Compound, Space group, System, Method, Remark, Result
CH2CHCCH* dissociation to CHCHCCH* + H* on the CoSi2(110) surface exposing both Co and Si, -, -, optB88-vdW//rev-vdW-DF2, not checked against measurements, "surface reaction energy ΔE, each adsorbate in its own cell -0.03 eV"
a-In–Ga–Zn–O with cation ratio In:Ga:Zn = 4:1:1, -, "Zn atom (neighbours O at 1.91, 2.02, 2.16 and 2.16 Å; H at 1.73 Å; nearest metal In at 2.98 Å; 1.73 Å from the defect) at an O vacancy holding one H (charge -1; as H on metal; the missing O was bonded to 2 In, 1 Ga and 1 Zn; nearest metals Zn at 1.8 Å, In at 1.8 Å, Zn at 2.5 Å, In at 2.7 Å and In at 3.5 Å)", r2SCAN ΔSCF, "not checked against measurements; a learned potential made the glass; it may ionize in a larger cell; metals trap two of the electrons, and in HSE06 such forms are almost never as stable as charge +1; without the cell's charged background, about 0.2 eV higher per unit of positive charge", Zn 2p core-level shift (CLS) from the mean Zn binding energy in the pristine film 0.01 eV
gaseous Zr(OEt)⁻, -, "triplet, anion of: ethoxozirconium", ωB97M-V//ωB97X-D3(BJ), "the singlet is spin-contaminated, so the true gap is probably about twice this", relative electronic energy of the singlet (triplet = 0) 0.31 eV
cubic InSb, #216, "substitutional Ge on the Sb site at the (111) intrinsic stacking fault, charge state -1", PBEsol on rescaled r2SCAN geometries (VASP), not checked against measurements; uncertain by about 0.005 eV from the potential step across the fault, "dopant segregation energy at the site closest to the fault plane, taken from the side of the polar fault with the lower dopant energy, negative values meaning segregation is favored 0.039 eV; dopant segregation energy at the most favorable site near the fault, taken from the side of the polar fault with the lower dopant energy, negative values meaning segregation is favored 0.012 eV"
hexagonal Ti, #194, "migration of the N interstitial, along the [001] axis of maximum diffusivity", PBEsol + harmonic transition-state theory on rescaled r2SCAN geometries and vibrations, the same calculation in r2SCAN missed its lab check on diffusivities, common logarithm of the diffusion constant in m² s⁻¹ at 100 °C -37.5; common logarithm of the diffusion constant in m² s⁻¹ at 400 °C -23.4; common logarithm of the diffusion constant in m² s⁻¹ at 800 °C -16.9; apparent activation energy of the diffusion coefficient at 400 °C 2.34 eV; log10 of the diffusion pre-exponential factor D_0 (m²/s) at 400 °C -5.9
reaction Ta((CH3)3CN)(N(CH3)2)* → Ta(N(CH3)2)* + (CH3)3CN* on N-terminated ε-TaN(10-11), -, -, RPBE//rev-vdW-DF2, this method puts whole depositions too far uphill, "surface reaction energy ΔE, each adsorbate in its own cell -0.05 eV"
"single Co adatom on bare α-quartz SiO2(0001), closed by siloxane bridges", -, -, transition-state theory on HSE06//r2SCAN+rVV10 with r2SCAN+rVV10's prefactor, the same calculation in r2SCAN+rVV10 missed its lab check on barriers, hop frequency per pathway in the second easiest direction at 25 °C 1e+11 s⁻¹
hydroxylated (-111) surface of monoclinic HfO2 with 2.3 terminal and 2.3 bridging OH groups per nm², -, "surface Hf atom (bonded to 6 O, and to O of the adsorbate; 1.6 Å below the adsorbate-free surface's top heavy atom; one of 3 alike) beside intact adsorbed Mo(CO)6, adsorption density 0.76 nm⁻²", PBEsol ΔSCF on r2SCAN+rVV10 geometries, "its lab check passed, but had no case like this; its calibration, in a metal, may not carry over; a bond of the surface opens; less sure for a transition metal in a compound", Hf 4f7/2 core-electron binding energy (CEBE) from the adsorbate-free substrate's vacuum level on a scale anchored to one measured line 21.04 eV
reaction NiCp(NO)(g) + 2 SiH3CH3(g) → NiSi2(s) + 1/3 CpH(g) + 2/3 C2H2(g) + HCN(g) + CO(g) + 10/3 H2(g) + 2 CH3(g), -, -, r2SCAN+rVV10//rev-vdW-DF2, "this method missed its lab check, putting depositions too far uphill", "electronic energy change of the reaction, ΔE 4.53 eV; Gibbs reaction energy at 200 °C, all gases at 1 bar each 0.49 eV; Gibbs reaction energy at 300 °C, all gases at 1 bar each -0.24 eV; Gibbs reaction energy at 400 °C, all gases at 1 bar each -0.97 eV"
the reactant complex of the gas-phase reaction HfCpCl3 + B(OH)(OSiH3)2 → Hf(OB(OSiH3)2)CpCl2 + HCl, -, singlet; second reactant: a molecular model of boron's hydroxyl; surface modeled: silica, ωB97X-D3(BJ), -, S − S(separated reactants) at 298 K and 1 bar -199.2 J/(mol K); Hirshfeld group charge Q of the atoms originating from the first reactant -0.07 e
clean TiN(100), -, "reaction Ru(EtCp)2 → C14H17Ru* + H* (by C-H scission, on the surface's metal atoms; Ru(EtCp)2 = bis(ethylcyclopentadienyl)ruthenium) at a full inhibitor layer of hexanethiol (bound by HexSH → C6H13S* + ½ H2; 5.6 per nm²), less one molecule per cell,, surface cell area 1.78 nm², p = 10 Pa", transition-state theory on rev-vdW-DF2//r2SCAN+rVV10, "not checked against measurements; from a constrained structure, not a true saddle; the final products' energy is unknown; with estimated vibrations", "log10 of the net rate per site in s⁻¹ at 150 °C, ignoring competing reactions -34.6; log10 of the net rate per site in s⁻¹ at 250 °C, ignoring competing reactions -28.2; log10 of the net rate per site in s⁻¹ at 350 °C, ignoring competing reactions -23.8"
clean Ru(0001), -, "tetrakis(dimethylamido)hafnium adsorbed on a full inhibitor layer of hexafluoroacetylacetone (enol) (bound by Hhfac → C5HO2F6* + ½ H2; 2.5 per nm²), less one molecule per cell,, surface cell area 1.57 nm²", r2SCAN+rVV10, -, "closest Hf···F contact, Hf of the molecule to F of an inhibitor 2.71 angstrom; vertical distance of the precursor's Hf above the undisturbed layer's highest heavy atom 0.8 angstrom; total Bader charge of the adsorbed molecule 0.54 e"
InGaZnO4 in the amorphous phase, -, "H atom (neighbours Zn at 1.66 Å (which has 3 O), Zn at 1.73 Å (3 O); nearest O at 2.49 and 2.51 Å) at interstitial H (charge -1; as H on metal; nearest metals Zn at 1.7 Å, Zn at 1.7 Å, Ga at 2.2 Å, In at 2.8 Å and In at 3.0 Å)", LAK on r2SCAN geometries, "such values missed their lab check, which had only other elements; a learned potential made the glass; usually not the lowest form at this charge", NQCC C_Q for ²H 0.055 MHz; EFG asymmetry parameter η 0.25
gas-phase dissociative ionization e⁻ + WO2H(OiPr) → WO2(OiPr) + H⁺ + 2 e⁻, -, -, B2GP-PLYP-D3(BJ)//ωB97X-D3(BJ), not checked against measurements, thermodynamic energy threshold E_thr at 0 K 17.03 eV
orthorhombic Ca3Au, #62, "structure optimized with r2SCAN, axes chosen so that b > a > c", r2SCAN meta-GGA, -, Fermi velocity averaged over the Fermi surface 3.76 ×10⁵ m/s
transition state of the gas-phase ligand exchange TiBr4 + SiH3N(CH3)2 → Ti(N(CH3)2)Br3 + SiH3Br, -, singlet-state reaction, ωB97X-D3(BJ), -, magnitude of the imaginary vibrational frequency 112 1/cm; Hirshfeld group charge Q of the atoms originating from the first reactant -0.04 e
gallium-doped Si3Ge (P-4m2) containing 3.8×10²⁰ cm⁻³ of substitutional Ga_Si (1.04% of that sublattice), -, "ordered alloy, periodic array of neutral dopants, site beside 2 Si and 2 Ge, at the undoped r2SCAN lattice, site symmetry mm2, no spin-orbit coupling", TASK on r2SCAN geometries, "not checked against measurements; another form is close in energy, and other methods may prefer it", energy of the conduction valley at 0.33 of the way from Γ to Z relative to the band edge (undoped host) 0.254 eV; change on doping in the energy of the conduction valley at 0.33 of the way from Γ to Z relative to the band edge 0.000 eV
SiH3 adsorbate on (021)-oriented C49 TiSi2 terminated by its Si plane (lattice constants a < c < b), -, -, RPBE//rev-vdW-DF2, the same calculation in rev-vdW-DF2 missed its lab check, formation energy w.r.t. SiH4(g) + H2(g) -0.44 eV
an O vacancy in amorphous In-Ga oxide (In:Ga = 2:1), -, 180-atom sample no. 7, HISS, a learned potential made the glass; not checked against measurements; corrected for the glass's own relaxation, "long-range diffusion barrier relative to the most stable site, q = +2 1.80 eV"
amorphous In-Ga-Zn oxide (In:Ga:Zn = 1:4:1), -, "O atom (bonded to 3 Ga and 1 Zn; 3.27 Å from the defect) at interstitial H (charge -1; as H on metal; nearest metals Ga at 1.6 Å, Zn at 2.5 Å, Ga at 2.7 Å, In at 2.9 Å and In at 3.3 Å)", LAK on r2SCAN geometries, "such values missed their lab check; a learned potential made the glass; usually not the lowest form at this charge; the sign means little, as η is near 1", ¹⁷O quadrupolar coupling constant C_Q 2.29 MHz
a-In–Ga–Zn–O with cation ratio In:Ga:Zn = 1:3:2, -, "O atom (bonded to 3 Ga and 1 Zn; 3.20 Å from the defect) at an O vacancy (charge 0; the missing O was bonded to 1 Ga and 3 Zn; nearest metals Zn at 1.4 Å, Ga at 1.6 Å, Zn at 2.0 Å, Zn at 2.0 Å and Ga at 3.1 Å)", r2SCAN meta-GGA, such values missed their lab check; a learned potential made the glass, ¹⁷O quadrupolar coupling constant C_Q -2.34 MHz; EFG asymmetry parameter η 0.57
4H-SiC, -, "O_C–O_i complex, 4H polytype, charge +1, spin 1/2, on the hexagonal site of C, about Cs symmetry, nucleus: Si with 3 C at 1.87 to 1.89 Å, with the most spin", HSE06 hybrid DFT, this charge is never the stable one, spin density integrated over the atom's Voronoi cell 0.470 electrons; s contribution to the site's PAW-sphere spin magnetisation 0.054 electrons; net p-electron spin within the atom's projector augmented-wave sphere 0.183 electrons; d-orbital spin population in the atom's PAW sphere 0.004 electrons
dissociation of adsorbed NH3 into adsorbed NH2 and H on Mo(110) with 1.1 preadsorbed ethylbenzene molecules per nm², -, "1.75 nm² cell, PhEt: ethylbenzene", optB88-vdW//rev-vdW-DF2, the same calculation in rev-vdW-DF2 missed its lab check on clean surfaces' barriers, "reaction barrier measured from the adsorbed reactant 0.82 eV; reverse barrier height, E_b,rev, from products at infinite separation on the surface 1.66 eV"
"P42/nmc tetragonal Hf0.5Zr0.5O2, Mn on 6.25% of cation sites, compensating O vacancies on 3.12% of O sites", -, "zero stress, one Hf15Zr15Mn2O62 special quasirandom structure (SQS)", r2SCAN+rVV10, -, crystallographic density 8.054 g/cc; effective polar phonon frequency 214 1/cm
wurtzite AlN with Zn on 16.7% of the cation sites and Si on 16.7% of the cation sites, -, "stress-free, one quasi-random Al32Zn8Si8N48 cell", HSE06 hybrid DFT, not checked against measurements, cell length a 3.102 angstrom; lattice constant c 4.996 angstrom
"iPrNH2 adsorbed on hydroxylated α-Al2O3(0001), with 15.3 bridging OH per nm²", -, "molecular adsorbate, areal density 0.73 nm⁻²", RPBE-D3//r2SCAN+rVV10, not checked against measurements, adsorption energy E_ads (negative = exothermic) -0.66 eV
a-In–Ga–Zn–O with cation ratio In:Ga:Zn = 1:2:1, -, "O vacancy holding one H (charge 0; as H on metal; the missing O was bonded to 1 In, 1 Ga and 1 Zn; nearest metals Ga at 1.8 Å, In at 2.1 Å, Zn at 2.5 Å, Ga at 2.9 Å and Zn at 3.1 Å)", LAK on r2SCAN geometries, not checked against measurements; a learned potential made the glass; it may ionize in a larger cell; this form is never the stable one in HSE06, "RMS field spread σ_B of the whole In, Ga and H EPR hyperfine pattern about its center of gravity 214.0 mT; RMS field spread σ_B of the whole In, Ga and H EPR hyperfine pattern about its center of gravity (largest single-nucleus contribution excluded) 54.4 mT; spin participation ratio (as a fraction of a cell of about 170 atoms) 0.055"
interstitial O near the interface of SiO2 on Si3N4, -, "5.5 Å into the amorphous SiO2 from interface 1, bonded to 2 Si at charge 0, bonded to 2 Si at charge -2", HSE06 hybrid DFT, one site in one model; the defect moves or rebonds away from this site, "net spin moment, q = 0 0.00 μB; closest-neighbor bond length of the O atom, to Si, charge state 0 1.612 angstrom; IAO partial charge on O (charge state 0) -0.91 e"
zinc-blende GaAs, F-43m, "F on As's site, in its lowest form at each charge", HSE06 hybrid DFT, -, "(2+/0) CTL above the VBM 0.57 eV; d(E_T − E_V)/dp, +2/0 level -69 meV/GPa; shift per unit pressure of the (+2/0) trap depth measured from the conduction band edge, E_C − E_T 187 meV/GPa"
"pair of bare Mo(110) and, as its reference, amorphous SiO2 with 4.1 OH/nm²", -, "initial uptake of TaCl5 after the inhibitor (dimethylamino)trimethylsilane (100 Pa; a full layer wherever it stays), precursor partial pressure 10 Pa", transition-state theory on optB88-vdW//r2SCAN+rVV10 (no better than guessing on published processes), "r2SCAN+rVV10 missed its lab check on sticking probabilities; first steps on ideal surfaces, not a film's selectivity; one patch of a glass that a learned potential made; the slab has a lower form; this approach missed its lab check on selectivity; uptake on Mo(110) may be too high", decadic logarithm of the uptake rate ratio r(Mo(110))/r(SiO2) at 250 °C 11.5
free-standing monolayer 1H-MoS2 with one Nb_Mo substitutional defect and one adsorbed Ru atom, -, -, r2SCAN+rVV10, this method missed its lab check, "maximum binding energy over all sites, relative to the free atom (positive = bound) 3.90 eV; relative energy of the permeation transition state (reference: isolated atom) -0.54 eV; lowest-energy-site energy with respect to bulk ruthenium 2.77 eV; energy of the penetration transition state referenced to bulk Ru 6.13 eV; energy change from an adatom on the pristine sheet to the most stable site -1.05 eV; transition-state energy of through-layer migration, adatom on the pristine layer as reference 2.31 eV"
monoclinic YCI, #12, "geometry optimized at the r²SCAN level, axis convention b < a < c", HSE06 + Boltzmann transport with a constant mean free path, "not checked against measurements; without dispersion, so weakly bound layers or chains may lie too far apart", "three-axis average of the transverse orbital MR at a field-mean free path product of 100 T nm 1.9 %; three-axis average of the transverse orbital MR at a field-mean free path product of 1000 T nm 67 %; relative resistivity change from orbital motion in a longitudinal magnetic field, averaged over three axes at Bℓ = 100 T nm 1.5 %; relative resistivity change from orbital motion in a longitudinal magnetic field, averaged over three axes at Bℓ = 1000 T nm 28 %"